Calculated properties

PBEsol predicts that Hf2NbSi8Ti5 (Pmm2) (under biaxial strain of +2.4% in the (010) plane) has an atomic volume of 16 Å3/atom.
PBE gives GaNiSiTb (I41/amd) a ΔEf of -0.7 eV/atom.
LDA predicts that ordered Mg0.5Cd0.5Te (P3m1) (+3% [11-20] uniaxial strain, lateral dimensions fixed) has a uniaxial normal stress (compression negative) of 1.739 GPa.
HSE06@PBE gives Ge2HfO6Sn (I4mm) (at 6 GPa) a theoretical direct band gap of 3.599 eV.
PBE gives SrTaNb2O6 (Amm2) (remark: doubtful: it includes the strain energy of another functional's geometry) a ΔEf of -2.3 eV/atom.
PBEsol gives PdCu7In4 (P-3m1) (+1% uniaxial strain along [11-20], other dimensions held) a nearest-neighbor distance averaged over all atoms of 2.617 Å, a d_min(Cu–first shell) of 2.588 Å and a d_max from Cu to its first coordination shell of 3.261 Å.
r2SCAN gives monoclinic NaOH (P21/m) (+1% biaxial strain in the (001) plane) (remark: doubtful) a hole eff. mass (directional harmonic avg.) of 1.506 m₀.
PBEsol predicts that AsGa2N (P-4m2) has an atomic volume of 17 Å3/atom.
PBEsol gives ordered Hf0.25Zr0.5Ti0.25O2 (C222) (-0.8% [001] uniaxial strain) an elastic strain energy of 0.339 meV per atom and a uniaxial normal stress (compression negative) of -0.993 GPa.
r2SCAN predicts that ordered Hf0.5Ti0.5O2 (Pmmm) (under +2.25% shear between [001] and [100]) has a nearest-neighbor distance averaged over all atoms of 1.996 Å, a d_min(Hf–first shell) of 2.025 Å and a d_max from Hf to its first coordination shell of 2.084 Å.
PBE+D3(BJ) gives ordered WS1.75Te0.25 (Cm) (-1.6% [100] uniaxial strain) an electron effective mass of 0.54 m₀.
PBE gives W6Ni6C (Fd-3m) a net magnetic moment μ of 0.0 μB per atom.
PBE predicts that Mn3FeP4 (Pm) has a ΔEf of -0.6 eV/atom.
PBEsol gives LiO2Sb (C2/c) an atomic volume of 15 Å3/atom.
PBEsol predicts that GeSi2O6 (C222) (-2% biaxial strain in the (100) plane) has a unit-cell edge length a of 5.276 Å, a unit cell dimension b of 8.902 Å, a lattice constant c of 5.581 Å, a crystallographic density Dx of 2.848 g/cm^3, a nearest-neighbor distance averaged over all atoms of 1.635 Å and an out-of-plane strain ε⊥ for the (100) orientation of 2.010 %.
rVV10 gives FeI6Ti (R3) a crystallographic density Dx of 5.169 g/cm^3, a nearest-neighbor distance averaged over all atoms of 2.791 Å, a unit-cell edge length a of 6.996 Å and a mean distance between the iron site and the 6 closest atoms of 2.822 Å.